C₂H₂/NiAl(100) (Al-terminated)
functional: optB88-vdW//rev-vdW-DF2
remark: the same calculation in rev-vdW-DF2 missed its lab check on binding energies
harmonic ΔG_ads at 200 °C, 10 Pa: -1.91 eV
harmonic ΔG_ads at 300 °C, 10 Pa: -1.65 eV
harmonic ΔG_ads at 400 °C, 10 Pa: -1.40 eV

CH₂CCHC(CH₂)OH adsorbed on the NiSi (010) facet terminated by nickel and silicon (b axis shortest, c axis longest)
functional: r²SCAN+rVV10//rev-vdW-DF2
remark: the same calculation in rev-vdW-DF2 missed its lab check on binding energies
harmonic ΔG_ads at 200 °C, 10 Pa: -2.43 eV
harmonic ΔG_ads at 300 °C, 10 Pa: -2.12 eV
harmonic ΔG_ads at 400 °C, 10 Pa: -1.80 eV

AlH(CH₃)₂ adsorbed on Al/Cu-terminated η2-CuAl (001) (b < c < a axis convention)
functional: optB88-vdW//rev-vdW-DF2
remark: the same calculation in rev-vdW-DF2 missed its lab check on binding energies
harmonic ΔG_ads at 200 °C, 10 Pa: -0.35 eV
harmonic ΔG_ads at 300 °C, 10 Pa: -0.07 eV
harmonic ΔG_ads at 400 °C, 10 Pa: 0.21 eV

dmbd adsorbed on Al/Ru-terminated RuAl(110), dmbd: 2,3-dimethylbutadiene
functional: r²SCAN+rVV10//rev-vdW-DF2
remark: the same calculation in rev-vdW-DF2 missed its lab check on binding energies; the slab's lower magnetic state isn't used
harmonic ΔG_ads at 200 °C, 10 Pa: -1.05 eV
harmonic ΔG_ads at 300 °C, 10 Pa: -0.76 eV
harmonic ΔG_ads at 400 °C, 10 Pa: -0.48 eV

C₂H₂ adsorbed on Al/Cu-terminated θ-CuAl₂ (101) slab
functional: optB88-vdW//rev-vdW-DF2
remark: the same calculation in rev-vdW-DF2 missed its lab check on binding energies
harmonic ΔG_ads at 200 °C, 10 Pa: -0.76 eV
harmonic ΔG_ads at 300 °C, 10 Pa: -0.51 eV
harmonic ΔG_ads at 400 °C, 10 Pa: -0.25 eV

MoCl₄–MoSi₂(110) adsorption system (tetragonal substrate, molybdenum/silicon surface termination)
functional: rev-vdW-DF2
remark: this method missed its lab check on binding energies
harmonic ΔG_ads at 200 °C, 10 Pa: -3.60 eV
harmonic ΔG_ads at 300 °C, 10 Pa: -3.31 eV
harmonic ΔG_ads at 400 °C, 10 Pa: -3.02 eV

Al(N(CH₃)₂)2(N,N'-dimethylacetamidinate) adsorbed on IrAl(110) with mixed Al–Ir termination, Me-amd: N,N'-dimethylacetamidinate
functional: rev-vdW-DF2
remark: this method missed its lab check on binding energies
harmonic ΔG_ads at 400 °C, 10 Pa: -0.12 eV

AlCpCl2 adsorbed on Al-terminated Ni2Al3(10-11)
functional: r²SCAN+rVV10//rev-vdW-DF2
remark: the same calculation in rev-vdW-DF2 missed its lab check on binding energies
harmonic ΔG_ads at 200 °C, 10 Pa: -1.18 eV
harmonic ΔG_ads at 300 °C, 10 Pa: -0.93 eV
harmonic ΔG_ads at 400 °C, 10 Pa: -0.68 eV

SiFI₃/Mo₅Si₃(110) (Si-terminated)
functional: rev-vdW-DF2
remark: this method missed its lab check on binding energies
harmonic ΔG_ads at 200 °C, 10 Pa: 0.53 eV
harmonic ΔG_ads at 300 °C, 10 Pa: 0.79 eV
harmonic ΔG_ads at 400 °C, 10 Pa: 1.05 eV

CH₃OH adsorbed on HfN(100) exposing both Hf and N atoms
functional: optB88-vdW//rev-vdW-DF2
remark: the same calculation in rev-vdW-DF2 missed its lab check on binding energies
harmonic ΔG_ads at 200 °C, 10 Pa: 0.22 eV
harmonic ΔG_ads at 300 °C, 10 Pa: 0.46 eV
harmonic ΔG_ads at 400 °C, 10 Pa: 0.69 eV

TiCpCl3 adsorbed on Si/Ti-terminated C54-TiSi2(131) (axes a < b < c)
functional: rev-vdW-DF2
remark: this method missed its lab check on binding energies; some starts fell apart, so it may be short-lived
harmonic ΔG_ads at 200 °C, 10 Pa: -1.41 eV
harmonic ΔG_ads at 300 °C, 10 Pa: -1.12 eV
harmonic ΔG_ads at 400 °C, 10 Pa: -0.84 eV

SiBr3I adsorbed on Si-terminated HfSi(210) (axes b < c < a)
functional: optB88-vdW//rev-vdW-DF2
remark: the same calculation in rev-vdW-DF2 missed its lab check on binding energies; an adsorbate has partly split; a pose with a barely broken bond is lower; some starts fell apart, so it may be short-lived
harmonic ΔG_ads at 200 °C, 10 Pa: -1.45 eV
harmonic ΔG_ads at 300 °C, 10 Pa: -1.21 eV
harmonic ΔG_ads at 400 °C, 10 Pa: -0.97 eV

ZrCl₄ adsorbate on D0₂₃-type ZrAl₃(110), Al termination
functional: rev-vdW-DF2
remark: this method missed its lab check on binding energies
harmonic ΔG_ads at 200 °C, 10 Pa: -1.07 eV
harmonic ΔG_ads at 300 °C, 10 Pa: -0.80 eV
harmonic ΔG_ads at 400 °C, 10 Pa: -0.53 eV

1,5-COD adsorbate on Ir(100), cod: 1,5-cyclooctadiene
functional: rev-vdW-DF2
remark: this method missed its lab check on binding energies
harmonic ΔG_ads at 200 °C, 10 Pa: -1.43 eV
harmonic ΔG_ads at 300 °C, 10 Pa: -1.13 eV
harmonic ΔG_ads at 400 °C, 10 Pa: -0.83 eV

CH3CH(CH3)NH2 adsorbed on Co/Si-terminated CoSi2(110)
functional: optB88-vdW//rev-vdW-DF2
remark: the same calculation in rev-vdW-DF2 missed its lab check on binding energies
harmonic ΔG_ads at 200 °C, 10 Pa: -0.03 eV
harmonic ΔG_ads at 300 °C, 10 Pa: 0.23 eV
harmonic ΔG_ads at 400 °C, 10 Pa: 0.48 eV

Al(Me-amd)(CH₃)₂* on Co(0001), Me-amd: N,N'-dimethylacetamidinate
functional: rev-vdW-DF2
remark: this method missed its lab check on binding energies
harmonic ΔG_ads at 200 °C, 10 Pa: -0.03 eV